First-principles data

We ran r2SCAN meta-GGA on Ge on La's site next to Hf on La's site in hexagonal La2O3 (P-3m1) (remark: the host may rearrange around Ge_La–Hf_La(0)) and found that its binding energy (positive if they attract) (Ge_La(-1) + Hf_La(+1) → Ge_La–Hf_La(0)) is 0.58 eV.
When a pair made of a Zr vacancy and a Si-for-Hf substitution in ordered Hf0.5Zr0.5O2 (Pc, No. 7) (chemically ordered alloy) is calculated with HSE06 hybrid DFT (remark: Si_Hf–v_Zr(0) can rearrange into a lower defect; the host may rearrange around Si_Hf–v_Zr(0); Si_Hf–v_Zr can rearrange into a lower defect; v_Zr(0) can rearrange into a lower defect; the host may rearrange around v_Zr(0); v_Zr can rearrange into a lower defect), the binding energy (positive if they attract) (Si_Hf(0) + v_Zr(0) → Si_Hf–v_Zr(0)) is 0.76 eV.
When a pair made of a Ga vacancy and a Hf-for-In substitution in InGaZnO4 (IGZO) (P2/m, No. 10) (chemically ordered alloy) is calculated with r2SCAN meta-GGA (remark: the host may rearrange around Hf_In–v_Ga(+1); Hf_In–v_Ga can rearrange into a lower defect; the host may rearrange around v_Ga(0); v_Ga can rearrange into a lower defect), the binding energy (positive if they attract) (Hf_In(+1) + v_Ga(0) → Hf_In–v_Ga(+1)) is 0.31 eV.
When a pair made of P at a substitutional site and Be at a substitutional site in cubic diamond (carbon) is calculated with HSE06 hybrid DFT, the binding energy (positive if they attract) (Be_C(0) + P_C(+1) → Be_C–P_C(+1)) is 1.70 eV, the binding energy (positive if they attract) (Be_C(-1) + P_C(+1) → Be_C–P_C(0)) is 1.57 eV and the binding energy (positive if they attract) (Be_C(-2) + P_C(+1) → Be_C–P_C(-1)) is 2.04 eV.